According to rev-vdW-DF2, the elementary step Al(CH3)Cl2* + * → AlCl2* + CH3* on Rh(100) (remark: the saddle is mainly another motion than the bond's breaking) has a r(Al···C) of the scissile bond in the transition structure of 2.34 Å, a modulus of the imaginary harmonic frequency of the transition structure on a rigid slab of 35 cm⁻¹, a total net Bader charge of the adsorbed species in the TS geometry of 0.48 e and a zero-point energy contribution to the forward activation barrier of -0.01 eV. At the rev-vdW-DF2 level, the reaction Al(N(CH3)2)2(MeCp)* → Al(N(CH3)2)2* + (MeCp)* on Al-terminated D023-ZrAl3(110) shows a r(Al···C) of the scissile bond in the transition structure of 2.42 Å, a modulus of the imaginary harmonic frequency of the transition structure on a rigid slab of 73 cm⁻¹, a total net Bader charge of the adsorbed species in the TS geometry of -1.39 e and a zero-point energy contribution to the forward activation barrier of -0.05 eV. At the rev-vdW-DF2 level, the reaction Al(CH2CHCH2)I2* → AlI2* + CH2CHCH2* on Al-terminated Ni2Al3(10-11) (remark: the barrier may be too low, as DFT didn't follow the whole path) shows a r(Al···C) of the scissile bond in the transition structure of 3.01 Å, a modulus of the imaginary harmonic frequency of the transition structure on a rigid slab of 38 cm⁻¹, a total net Bader charge of the adsorbed species in the TS geometry of -2.49 e and a zero-point energy contribution to the forward activation barrier of -0.01 eV. According to rev-vdW-DF2, the dissociation of adsorbed Al(CH3)2Cl into adsorbed Al(CH3)Cl and CH3 on the Al/Sc-terminated Al3Sc(111) surface bearing 4.3 N(CH3)2 per nm² (surface cell area 1.16 nm²) (remark: the saddle has no imaginary mode on a rigid slab; the layer rearranges into a higher form than its reference, and a lower one may exist) has a r(Al···C) of the scissile bond in the transition structure of 2.77 Å, a total net Bader charge of the adsorbed species in the TS geometry of -0.59 e and a zero-point energy contribution to the forward activation barrier of 0.01 eV. According to rev-vdW-DF2, the reaction Al(CH3CH(CH2)CH3)2* → Al(CH3CH(CH2)CH3)* + CH3CH(CH2)CH3* on Al/Cu-terminated η2-CuAl(001) (axes b < c < a) has a r(Al···C) of the scissile bond in the transition structure of 3.52 Å, a modulus of the imaginary harmonic frequency of the transition structure on a rigid slab of 20 cm⁻¹ and a zero-point energy contribution to the forward activation barrier of -0.03 eV. According to rev-vdW-DF2, the reaction Al(CH3CH(CH2)CH3)3Cl* → Al(CH3CH(CH2)CH3)2Cl* + CH3CH(CH2)CH3* on Al-terminated NiAl(100) has a r(Al···C) of the scissile bond in the transition structure of 3.25 Å, a modulus of the imaginary harmonic frequency of the transition structure on a rigid slab of 36 cm⁻¹, a total net Bader charge of the adsorbed species in the TS geometry of -1.09 e and a zero-point energy contribution to the forward activation barrier of 0.00 eV.